Computed values

(101)-oriented α-cristobalite SiO2 with a single-silanol surface concentration of 4.9 × 10¹⁴ cm⁻², N atom (in C9H22N3, which has no bond to the surface; bonded to 3 C) of reacted N,N'-diisopropyl-N'',N''-dimethylguanidine (turned into C9H22N3 (with H from the slab, with no bond to the surface)), coverage 0.61 per nm²; r2SCAN on r2SCAN+rVV10 geometries (remark: other products may be lower); Bader effective charge of nitrogen in the ground state -1.29 e; Bader charge of N with the core hole (hole charge included) -1.19 e; increase in the adsorbate's Bader electron population with the core hole (an overestimate of the charge transfer) 0.07
slab model of the monoclinic HfO2 (100) surface (P21/c, free-standing, 6 cation layers), with 4 H2O taken up on each face per 27 Å² cell; HSE06 on r2SCAN+rVV10 geometries (remark: not checked against measurements); E − E_ref (ref.: bulk monoclinic P21/c with isolated H2O at 0 K) -176.1 meV per cation
GeSi3 [P-4m2], Ba on Ge's site, an ordered alloy; HSE06 (remark: this charge state isn't settled); nearest-neighbour distance dNN of Ba (neighbour: Si), charge +1 3.13 Å; off-center displacement of Ba (charge state +1) 0.91 Å
AlClF2 adsorbed on Al-terminated Al3Ti(110); rev-vdW-DF2; ΔE_ZPE upon adsorption 0.01 eV; adsorbate net charge from Bader charge analysis -1.19 e; Δφ on adsorption at 1.4 nm² per adsorbate 0.52 eV; upper end of the adsorbate's harmonic vibrational spectrum 494 cm^-1
bare Ru(0001) slab, Al atom (in CH3Al; bonded to C, and to 3 Ru of the surface) of reacted AlHMe2 (split into CH4Al (on Ru) and CH3 (on Ru)), coverage 0.99 per nm²; PBEsol ΔSCF on r2SCAN+rVV10 geometries (remark: its lab check passed, but had no case like this; its calibration, in a metal, may not carry over; other products may be lower); Al 2p3/2 core-electron binding energy (CEBE) from EF on a scale anchored to one measured line 72.28 eV
amorphous MoO3 slab with a surface OH density of 4.1 per nm², modeling the native oxide on molybdenum, reaction O-H* + MoO2Cl2 → O-MoO2Cl* + HCl at a full inhibitor layer of butanethiol (bound by BuSH + OH* → C4H9S* + H2O; 4.1 per nm²), less one molecule per cell,, 1.46 nm² cell, gas at 10 Pa; transition-state theory on r2SCAN+rVV10 (remark: not checked against measurements; one patch of a glass that a learned potential made; with estimated vibrations); log10(r_net / s⁻¹) per site at 250 °C, competing reactions neglected 0.9; log10(r_net / s⁻¹) per site at 400 °C, competing reactions neglected 0.8; log10(r_net / s⁻¹) per site at 550 °C, competing reactions neglected 0.7
two-step thermal ALD of Al3Sc by exposure of Al/Sc-terminated Al3Sc(111) to the [Sc(acac)3] precursor and then the Al(C2H5)3 co-reactant, doses: 10 Pa for 2 s then 100 Pa for 10 s, with 5 s purges, acac: acetylacetonate; a mean-field microkinetic model on optB88-vdW//rev-vdW-DF2 (worse than guessing on published processes) (remark: this model missed its lab check; the model has no sink for the precursor's carbon, so any that stays limits growth; no growth of Al3Sc, with solid Sc2O3 favoured; that may be false, as this functional puts deposition too far uphill; the co-reactant alone keeps depositing its own metal); net growth per cycle (GPC) of Al at 100 °C 0.00 atoms/nm²; net growth per cycle (GPC) of Sc at 100 °C 0.00 atoms/nm²
gas-phase ion-pair formation e⁻ + Mo(C2Me2)(CO)4 → Mo(C2Me2)(CO)3⁻ + CO⁺ + e⁻, C2Me2: 2-butyne; r2SCAN-D4//ωB97X-D3(BJ) (remark: not checked against measurements); 0 K thermochemical threshold energy 13.75 eV
Al(EtCp)I adsorbed on Al/Co-terminated CoAl(110); optB88-vdW//rev-vdW-DF2 (remark: the same calculation in rev-vdW-DF2 missed its lab check); formation energy (reference phases: Al(s), CH4(g), HI(g), H2(g)) 2.93 eV
the transition state of the gas-phase protolysis HfF4 + HI → HfF3I + HF, singlet path; ωB97X-D3(BJ); breaking Hf–F bond length 2.08 Å; Mayer bond order of the breaking Hf–F bond 0.58; breaking H–I bond length 1.79 Å; Mayer bond order of the breaking H–I bond 0.63; interatomic distance R(Hf-I) of the incipient bond 2.99 Å; Mayer bond order of the forming Hf-I bond 0.47
initially bare Ge(100), with buckled dimers (p(2×2)), after adsorbing 1.6 O per nm², 1.28 nm² cell; r2SCAN+rVV10 (remark: a rebuilt layer, which a real surface needn't reach; this method missed its lab check on level shifts); modification-induced vacuum level shift, measured against the potential deep inside the slab 0.22 eV
SiH3OC(CH3)(CHC(CH3)(O)) on the (111) surface of nickel; rev-vdW-DF2 (remark: a lower, chelated state may have been missed; some starts fell apart, so it may be short-lived); shortest O-Ni distance (adsorbate O, surface Ni) 1.94 Å; maximum C-C bond length within the adsorbate 1.50 Å; d_max(C-O) within the adsorbate 1.35 Å; length of the O–Si bond in the adsorbed state 1.68 Å; d_max(Si-H) within the adsorbate 1.49 Å
isolated neutral Ne–Os atom pair, lowest electronic state found, relative to the separate atoms; scalar-relativistic ωB97M-V (remark: not checked against measurements; lacks spin-orbit coupling, which matters here); pair interaction energy at an interatomic distance of 0.9 Å 128.5 eV; pair interaction energy at an interatomic distance of 1 Å 81.65 eV; pair interaction energy at an interatomic distance of 1.1 Å 51.92 eV; pair interaction energy at an interatomic distance of 1.2 Å 33.04 eV; pair interaction energy at an interatomic distance of 1.3 Å 21.21 eV; pair interaction energy at an interatomic distance of 1.4 Å 13.92 eV
intermediate in the aqueous cleavage of the Si-C bond of SiF3-CH(SiH3)2 (a cluster model of SiC or SiCO) by acid hydrolysis with H3O⁺, 3 further explicit waters, etchant at 1 mol/L, associative path; at this point: adduct; ωB97M-V/SMD//B3LYP-D4; Si-C Wiberg bond order (bond to the leaving group) 0.74; IAO partial charge of the central Si 1.92 e; charge of the departing C atom in the intrinsic atomic orbital basis -1.31 e; Wiberg bond index of the newly formed Si–O bond 0.64
adsorbate-free Pt(111), one impact of a neutral 14.3 eV Xe atom, incident at 45° from the normal, on a line that passes 0.44 Å from Pt at the top and 1.89 Å from Pt at the top, slab at 0 K, depths below the host's highest atom, negative above it; r2SCAN molecular dynamics (remark: one trajectory, not a mean); nearest-neighbor distance dNN of the projectile at 1.3 fs 4.42 Å; nearest-neighbor distance dNN of the projectile at 16.5 fs 3.83 Å; nearest-neighbor distance dNN of the projectile at 30.6 fs 3.31 Å; nearest-neighbor distance dNN of the projectile at 44.8 fs 2.84 Å; nearest-neighbor distance dNN of the projectile at 59.1 fs 2.48 Å; nearest-neighbor distance dNN of the projectile at 74 fs 2.31 Å
OH-terminated amorphous Al2O3 (7.2 OH nm⁻²), reaction O-[C3H9Si]* + MoO2Cl2 → O-MoO2Cl* + [C3H9Si]Cl at a full inhibitor layer of hexamethyldisilazane (bound by SiMe3(NHSiMe3) + H* → SiC3H9* + SiC3H11N; 2.7 per nm²), less one molecule per cell,, 1.11 nm² cell; ωB97M-V//r2SCAN+rVV10 (remark: not checked against measurements; one patch of a glass that a learned potential made; the slab has a lower form); energy of the transition state with respect to the separated reactants 0.17 eV; activation energy from the adsorbed state 1.42 eV; ΔE, separated reactants → adsorbed products -0.80 eV; overall reaction energy, separated reactants to separated products -0.26 eV